| formula | symmetry | system | functional | remark | ħω of B (softer of two modes perpendicular to the path, fixed host) [meV] | vibrational quantum of B for the higher of two modes orthogonal to the reaction coordinate (rigid host) [meV] |
|---|---|---|---|---|---|---|
| RuO2 | P42/mnm | B migration by the interstitial mechanism, at the highest saddle for diffusion along [001], B next to 4 O | r2SCAN | run without spin, though r2SCAN would give the crystal moments | 93 | 123 |